Formula	Space group	Method	Remark	Result
C18H14N4	P-1	r2SCAN+rVV10	-	24 component of the elastic stiffness tensor in Voigt notation 3.2 GPa; 25 component of the elastic stiffness tensor in Voigt notation 5.3 GPa; 26 component of the elastic stiffness tensor in Voigt notation 4.9 GPa; 34 component of the elastic stiffness tensor in Voigt notation 3.2 GPa; 35 component of the elastic stiffness tensor in Voigt notation 9.0 GPa; 36 component of the elastic stiffness tensor in Voigt notation 7.3 GPa
Ga4 Mg2 Zn5	Immm	r2SCAN meta-GGA	elastically unstable	11 component of the elastic stiffness tensor in Voigt notation 129 GPa; 12 component of the elastic stiffness tensor in Voigt notation 46.7 GPa; 13 component of the elastic stiffness tensor in Voigt notation 39.1 GPa; 22 component of the elastic stiffness tensor in Voigt notation 89.1 GPa; 23 component of the elastic stiffness tensor in Voigt notation 49.4 GPa; 33 component of the elastic stiffness tensor in Voigt notation 91.7 GPa
BaAu2SbAs	P21/m	r2SCAN+rVV10	-	46 component of the elastic stiffness tensor in Voigt notation -1.9 GPa
CsBaAsS4	Pnma	r2SCAN+rVV10	-	44 component of the elastic stiffness tensor in Voigt notation 14.4 GPa; 55 component of the elastic stiffness tensor in Voigt notation 15.2 GPa; 66 component of the elastic stiffness tensor in Voigt notation 7.2 GPa
C6H8F5NS	P-1	r2SCAN+rVV10	-	24 component of the elastic stiffness tensor in Voigt notation 0.8 GPa; 25 component of the elastic stiffness tensor in Voigt notation -2.6 GPa; 26 component of the elastic stiffness tensor in Voigt notation 1.2 GPa; 34 component of the elastic stiffness tensor in Voigt notation -1.5 GPa; 35 component of the elastic stiffness tensor in Voigt notation 1.8 GPa; 36 component of the elastic stiffness tensor in Voigt notation -0.7 GPa
Ge1 Pd4 Sr2 Zn3	P-4m2	r2SCAN meta-GGA	-	11 component of the elastic stiffness tensor in Voigt notation 115 GPa; 12 component of the elastic stiffness tensor in Voigt notation 49.1 GPa; 13 component of the elastic stiffness tensor in Voigt notation 81.8 GPa; 33 component of the elastic stiffness tensor in Voigt notation 106 GPa; 44 component of the elastic stiffness tensor in Voigt notation 26.7 GPa; 66 component of the elastic stiffness tensor in Voigt notation 3.2 GPa
Fe3(SO4)2(OH)5·2H2O	P1	r2SCAN+U+rVV10	-	45 component of the elastic stiffness tensor in Voigt notation -3.6 GPa; 46 component of the elastic stiffness tensor in Voigt notation -3.7 GPa; 56 component of the elastic stiffness tensor in Voigt notation -1.9 GPa
AgGa3As2Se2	P-4m2	r2SCAN meta-GGA	-	11 component of the elastic stiffness tensor in Voigt notation 115 GPa; 12 component of the elastic stiffness tensor in Voigt notation 25.3 GPa; 13 component of the elastic stiffness tensor in Voigt notation 49.0 GPa; 33 component of the elastic stiffness tensor in Voigt notation 96.2 GPa; 44 component of the elastic stiffness tensor in Voigt notation 29.7 GPa; 66 component of the elastic stiffness tensor in Voigt notation 20.0 GPa